First-principles data

HSE06 predicts that the (0 0 1) surface plane of CuKNd₂S₄ (Cmcm) (S termination above Nd, from the bulk band edges) (remark: 4f levels left out) has an electron affinity of 3.89 eV. DD-RSH-CAM predicts that a Pb substitutional on Bi in tetragonal scheelite BiO₄V (I4₁/a) has a transition level above valence band (+1/-1) of 1.05 eV and a transition level below conduction band (+1/-1) of 2.85 eV. r2SCAN with HSE06 band edges gives an Al substitutional on Ti in Lu₂O₁₁Ti₄ (C2/c) (site 8f at 0.03 0.48 0.4, in the growth that favours it most) (remark: further charges may be stable) a formation energy with Fermi level at valence band top (charge +2) of 0.36 eV, a formation energy with Fermi level at valence band top (charge +1) of 1.20 eV, a formation energy with Fermi level at valence band top (charge 0) of 1.87 eV and a formation energy with Fermi level at valence band top (charge -1) of 3.00 eV. RPA+ on HSE06's orbitals gives diffusion of interstitial Ag in AlAs (q = +1) a migration barrier (in all three dimensions) of 0.30 eV.